Calculated properties

According to HSE06 on r2SCAN geometries, an O atom (bonded to 2 In and 1 Zn at 1.87 to 2.10 Å) in InGaZnO<sub>4</sub> (amorphous, low density, 4.75 g/cm³) (defect-free, quenched sample 4) (remark: such values missed their lab check; a learned potential made the glass) has a ¹⁷O QCC (C_Q) of 5.25 MHz.